Computed values

sodium borofluoride (NaBF4) (Cc) by PBE => density 1.36 g/cm³, energy above competing phases 26 meV/atom, cohesive energy 4.92 eV/atom [measured: NaBF4 (ferruccite, Cmcm): density 2.496 g/cm³]
NaAsS2 (P2_1/c) by r²SCAN+rVV10 => density 2.96 g/cm³, energy above competing phases -43 meV/atom, cohesive energy 3.30 eV/atom [measured: density 2.86 g/cm³ (monoclinic, directly measured density)]